an adatom of Mo on the S face on free-standing monolayer MoSSe (Janus 2H) | r2SCAN+rVV10 (remark: the same atoms are lower as another defect; not checked against measurements) | uncharged-defect formation energy (μ_Mo from bulk bcc Mo): 4.58 eV
isolated N₂ molecule on defect-free, free-standing hexagonal bilayer SiO₂, at the penetration transition state | r2SCAN+rVV10 | highest harmonic normal-mode frequency of the guest with all host atoms fixed: 2455 cm⁻¹ | wavenumber of the guest's 2nd highest vibration in the harmonic approximation (sheet immobilised): 258 cm⁻¹ | harmonic vib. freq. of the guest (3rd highest, fixed host): 255 cm⁻¹ | guest harmonic frequency ω (4th highest mode, fixed sheet): 209 cm⁻¹ | guest harmonic frequency ω (5th highest mode, fixed sheet): 207 cm⁻¹ | imaginary frequency along the reaction coordinate with the sheet fixed: 113 cm⁻¹
a-Ga-Zn-O (cation ratio Ga:Zn = 1:1), Ga atom (neighbours O at 1.81, 1.81, 1.84 and 1.92 Å; nearest metal Zn at 2.90 Å; 3.27 Å from the defect) at an O vacancy (charge +1; the missing O was bonded to 1 Ga and 2 Zn; nearest metals Ga at 1.6 Å, Zn at 1.6 Å, Zn at 2.5 Å, Ga at 3.3 Å and Ga at 3.3 Å) | LAK on r2SCAN geometries (remark: a learned potential made the glass; this form is never the stable one in HSE06) | s-orbital spin population in the atom's PAW sphere: 0.002 electrons | p component of the local spin magnetization in the PAW sphere: 0.003 electrons | d component of the site-projected spin magnetisation (PAW sphere): 0.002 electrons
C40 NbSi₂ | r2SCAN with spin–orbit coupling + Boltzmann transport (remark: the same calculation in r2SCAN missed its lab check) | ρa(673 K), phonon-limited: 104 μΩ·cm | c-axis phonon-limited resistivity at 673 K: 55.7 μΩ·cm | orientationally averaged phonon-limited resistivity at 673 K: 80.7 μΩ·cm